Simulation summary

| Formula | Symmetry | System | observed | Theory | Remark | Result |
|---|---|---|---|---|---|---|
| orthorhombic Si4CGe3 | Pmm2 | substitutional Bi on the Si site (site 8 of 8), doped with 12.5% bismuth | - | r²SCAN+SOC | - | density of states within about 0.4 eV of the Fermi energy 0.208 states/eV per atom |
| tetragonal Ba2InGa7 | P-4m2 | neutral vacant Ga site (site 4 of 5), 30 atoms per supercell | - | DFT-r2SCAN | - | density of states within about 0.4 eV of the Fermi energy 0.304 states/eV per atom |
| coesite (SiO2) | - | - | SiO2 (phase not stated): band gap = 9.0 eV (300 K) | optB88-vdW | - | calculated widest gap in the density of states around EF 5.697 eV; calculated occupied-unoccupied gap 5.697 eV |
| monoclinic SnGe2Si2C | Cm | - | - | PET-OMAD-S (machine-learned potential) | - | polycrystalline transverse sound velocity 2.905 km s⁻¹; Debye temperature derived from elastic moduli 363.4 K |
| orthorhombic Rh3AuZn4 | Pmmm | substitutional Al on the Zn site (next to 4 Au and 4 Rh), site fraction 1/16 | - | r²SCAN+rVV10 | - | density of states within about 0.4 eV of the Fermi energy 0.284 states/eV per atom |
| GeSe2 | Fdd2 | Rh substituting for Ge (site 2 of 2), 1 in 12 | - | r²SCAN+rVV10 | - | M_tot per cell 1 μ_B; maximum local spin moment 0.412 μ_B |
| monoclinic K2PbSeTe | P21/m | (010) face, 9.0 Å thick layer | - | DFT-HSE06 | - | calculated lowest direct bandgap 2.414 eV |
| ScAgCuIn | F-43m | (110) surface, 13.8 Å film | - | AM05 | - | density of states within about 0.2 eV of the Fermi energy 0.543 states/eV per atom |
| SrAu3Ga | P4/nmm | - | - | v2-sregTM | - | reflectance R at λ = 589 nm 65.21 %; RI at 589 nm 1.948; Im(ñ) at 589 nm 3.703; RI at 193 nm 1.198; Im(ñ) at 193 nm 1.517 |
| rhombohedral ZnAlSbTe | R3m | (11-20) face, 8.7 Å thick layer | - | DFT-r2SCAN | - | γ_surf 0.48 J m⁻² |
| orthorhombic La4P4SeS3 | Pmn21 | - | - | DFT-HSE06 | - | volume 23.4 Å³ per atom |
| HfRhNiZn | I-4m2 | (100) surface, 4.0 Å film | - | DFT-HSE06 | - | vacuum work function 4.08 eV |
| Ti2Ru4Ni2AlSi3 | I4mm | - | - | DFT (LDA) | doubtful: it includes the strain energy of another functional's geometry | formation energy from the elements -0.66 eV/atom |
| hexagonal Hf4SnC2Bi | P-6m2 | neutral Bi antisite on the Hf site (site 1 of 2), 32-atom simulation cell, with respect to the elemental phases | - | DFT-r2SCAN | - | formation energy E_f 5.14 eV |
| stannite-type Ag2ZnSnS4 | - | substitutional Br on the S site, site fraction 1/16 | - | DFT-HSE06 | - | calculated widest gap in the density of states around EF 0.499 eV; calculated occupied-unoccupied gap 0.000 eV |
| monoclinic CuHg2InSe4 | Cm | (010) face, 4.2 Å thick layer | - | PBEsol+D3 | - | E_vac − E_VBM 5.12 eV |